Computed values

r2SCAN+rVV10 gives α-MoO3(010) (initially bare) after replacement of 10.8 O/nm² with 2 F per O (1.29 nm² cell) (remark: a rebuilt layer, which a real surface needn't reach; the slab may be too thin) a shift of the vacuum level from the unmodified surface, relative to the potential deep in the slab of -1.46 eV. HSE06//r2SCAN+rVV10 predicts that a rearranged NH2- and NH-terminated amorphous Si3N4 surface in which 0.9 NH2 groups per nm² have been replaced by bromine (1.16 nm² cell) (remark: one patch of a glass that a learned potential made) has a shift of the vacuum level from the unmodified surface, relative to the potential deep in the slab of 0.36 eV. HSE06//r2SCAN+rVV10 predicts that initially adsorbate-free monoclinic ZrO2(-111) after uptake of 0.8 HCl per nm² (1.33 nm² cell) has a shift of the vacuum level from the unmodified surface, relative to the potential deep in the slab of 0.11 eV. HSE06//r2SCAN+rVV10 gives HBr/MgO(100) (0.7 molecules nm⁻² adsorbed on the clean surface) (1.41 nm² cell) a shift of the vacuum level from the unmodified surface, relative to the potential deep in the slab of 1.03 eV. rev-vdW-DF2//r2SCAN+rVV10 predicts that GaN(10-10), starting from the clean surface, with 3.0 N per nm² each exchanged for 3 Cl (0.99 nm² cell) (remark: a rebuilt layer, which a real surface needn't reach) has a shift of the vacuum level from the unmodified surface, relative to the potential deep in the slab of 0.91 eV. RPBE//r2SCAN+rVV10 predicts that a reconstructed, initially bare β-Ga2O3(010) surface with 10.2 HF/nm² adsorbed (1.37 nm² cell) (remark: a rebuilt layer, which a real surface needn't reach) has a shift of the vacuum level from the unmodified surface, relative to the potential deep in the slab of -0.34 eV. r2SCAN+rVV10 predicts that hydroxylated wurtzite ZnO(0001) with 5.6 nm⁻² bridging OH, dosed to an adsorbed HCl coverage of 0.9 nm⁻² (1.08 nm² cell) (remark: a rebuilt layer, which a real surface needn't reach; the polar slab has an unscreened field) has a shift of the vacuum level from the unmodified surface, relative to the potential deep in the slab of 1.30 eV. HSE06//r2SCAN+rVV10 predicts that initially bare bixbyite In2O3(111), after adsorbing 6.8 H per nm² (1.78 nm² cell) (remark: a rebuilt layer, which a real surface needn't reach; electrons probably enter the slab's conduction band, so it's sensitive to the cell and method; its electronic state is in doubt) has a shift of the vacuum level from the unmodified surface, relative to the potential deep in the slab of -0.94 eV. r2SCAN+rVV10 predicts that 4H-SiC(0001), with one H on each top Si atom, after adsorbing 4.1 H per nm² (0.98 nm² cell) (remark: a rebuilt layer, which a real surface needn't reach; on the hexagonally stacked one of this polytype's two terraces; this method missed its lab check on level shifts) has a shift of the vacuum level from the unmodified surface, relative to the potential deep in the slab of -0.48 eV. rev-vdW-DF2//r2SCAN+rVV10 gives an initially pristine α-quartz SiO2(0001) siloxane surface in which 7.0 oxygen atoms per nm² have each been exchanged for 2 Cl (1.44 nm² cell) (remark: a rebuilt layer, which a real surface needn't reach) a shift of the vacuum level from the unmodified surface, relative to the potential deep in the slab of 0.16 eV. HSE06//r2SCAN+rVV10 gives HBr/AlN(10-10) (3.2 molecules nm⁻² adsorbed on the clean surface) (0.93 nm² cell) a shift of the vacuum level from the unmodified surface, relative to the potential deep in the slab of 1.18 eV. r2SCAN+rVV10 gives a rearranged form of amorphous InGaZnO4 with OH, after replacing 1.7 OH per nm² by Br (1.16 nm² cell) (remark: one patch of a glass that a learned potential made) a shift of the vacuum level from the unmodified surface, relative to the potential deep in the slab of 0.64 eV.